Simulation summary

According to HSE06 on r2SCAN geometries, an In atom (neighbours O at 2.14, 2.14, 2.19, 2.31 and 2.38 Å; H at 1.81 Å; nearest metal Zn at 3.17 Å; 1.81 Å from the defect) at interstitial H (charge -1; as H on metal; nearest metals In at 1.8 Å, In at 2.0 Å, In at 3.3 Å, Zn at 3.4 Å and Ga at 3.4 Å) in low-density a-InGaZnO4 (ρ = 5.53 g/cm³) (remark: such values missed their lab check, which had only other elements; a learned potential made the glass; usually not the lowest form at this charge) has a quadrupole coupling C_Q of ¹¹⁵In of -160 MHz and a field-gradient asymmetry η of 0.28.

According to HSE06 on r2SCAN geometries, an In atom (bonded to 6 O; 3.26 Å from the defect) at interstitial H (charge -1; as H on metal; nearest metals In at 1.8 Å, In at 2.0 Å, In at 2.5 Å, In at 3.3 Å and In at 3.7 Å) in amorphous In2O3 (remark: such values missed their lab check, which had only other elements; a learned potential made the glass; usually not the lowest form at this charge) has a quadrupole coupling C_Q of ¹¹⁵In of -247 MHz.